- Sc3GaN (Pm-3m), (111) facet, outermost layer a half-occupied layer of N, subsurface Sc3Ga: DFT-r2SCAN tensile surface stress averaged over directions 0.8 N/m
- Mg6GaGe2 (Immm), (011) facet, outermost layer Mg, subsurface Ge, Mg, Mg and Ga: DFT-r2SCAN tensile surface stress averaged over directions -0.3 N/m
- post-perovskite CaRhO3, (011) facet, outermost layer 2 O, subsurface O: DFT-r2SCAN tensile surface stress averaged over directions 1.5 N/m
- Hf3TaC4 (R-3m), (01-12) facet, outermost layer a half-occupied layer of C, subsurface a half-occupied layer of Hf, a half-occupied layer of C and HfTa: DFT-r2SCAN tensile surface stress averaged over directions 0.3 N/m